Calculations on triclinic Cr₂Si₅O₁₂ [P1] (transition: Néel) with HSE06 fit to orders yield a Curie-Weiss temperature from HSE06 energy mapping of -1125 K. Calculations on CuSb [P4/nmm] (no spin) with r2SCAN+rVV10 yield a ρ_calc of 7.22 g/cm^3, an E_coh of 3.30 eV per atom and an electronic DOS g(E_F) of 0.369 per eV per atom.